CCSD(T)//ωB97X-D3(BJ) predicts that the gas-phase dissociation WCp(NO) → WCp + NO (remark: not checked against measurements; some of this molecule's thresholds have a large triples correction; a ground state's spin is unsure; a structure keeps a stray imaginary mode) has a bond strength (BDE, 0 K) of 3.81 eV.
CCSD(T)//ωB97X-D3(BJ) gives the gas-phase dissociation Mo(MeCp)(NO) → Mo(MeCp) + NO (remark: not checked against measurements; a large triples correction; a ground state's spin is unsure; spin-contaminated) a bond strength (BDE, 0 K) of 3.65 eV.